Simulation summary

Zr4TiSe5 (C2/m) was studied in LDA+U, where its DOS within ~0.2 eV of EF equals 0.527 states/eV per atom.
tetragonal Ti2FeIr2CuGa2 (P-4m2, #115) (-1.5% biaxial strain in the (001) plane, other dimensions held) was studied in GGA-PBEsol, where its average nearest-neighbor distance ⟨dNN⟩ equals 2.565 Å, its shortest center-to-vertex distance in the Ti coordination polyhedron equals 2.559 Å and its longest Ti–X distance (X = first-shell neighbor) equals 2.996 Å.
orthorhombic Mn3Co3Ni2 (Immm, #71) (+1% biaxial strain in the (100) plane) was studied in PBEsol+DMFT, where its maximum dynamically screened moment of a d shell in the paramagnetic state equals 3.174 Bohr magnetons and its largest instantaneous d-electron local moment equals 3.423 Bohr magnetons.
TiRuNi3Al3 (Amm2) was studied in PBEsol+SOC, where its theoretical electronic band gap equals 0.00 eV.
orthorhombic Mn4Pt2CuAg (C222, #21) (+3% biaxial strain in the (001) plane, other dimensions held) was studied in GGA-PBEsol, where its DOS within ~0.2 eV of EF equals 0.429 states/eV per atom, its spin polarization ratio near the Fermi energy equals -4.46 %, its max. atomic spin moment ms equals 3.629 Bohr magnetons, its strain energy equals 26.88 meV atom⁻¹ and its average in-plane stress (tensile positive) equals 9.652 GPa.
Within rev-vdW-DF2, rhombohedral graphite (C) (+1% uniaxial strain along [0001]) is found to have a theoretical electronic band gap of 0.00 eV. As measured, unstrained C (phase not stated) has a band gap of 5.2 eV.
Within r2SCAN meta-GGA, monoclinic ordered CuSr0.5Ca0.5MgSiN3 (C2, #5) is found to have a hole eff. mass (directional harmonic avg.) of 6.152 m₀.
Within rVV10, trigonal TiVS2Se2 (P-3m1, #164) (remark: doubtful) is found to have a magnetocrystalline anisotropy energy (MAE, easy axis positive) of -0.042 meV atom⁻¹.
Within GGA-PBEsol, tetragonal Sr2PtO2F2 (I4/mmm, #139) is found to have a formation energy per atom of -2.59 eV per atom.
Within HSE06 hybrid DFT, orthorhombic MgAg2SnTe4 (Fmm2, #42) is found to have a total energy with respect to the I-4-ordered phase of 9.243 meV atom⁻¹.
orthorhombic ordered Ba0.25Ca0.75Te (Cmmm, #65) was studied in MACE-MPA-0 (machine-learned potential), where its lowest ω_opt(Γ) (< 0 if imaginary) equals 50.34 1/cm.
tetragonal Co2B (I4/mcm, #140) (no spin) was studied in r2SCAN meta-GGA, where its theoretical electronic band gap equals 0.00 eV. In experiments on Co2B (I4/mcm), the band gap is 0 eV (a metal, no gap).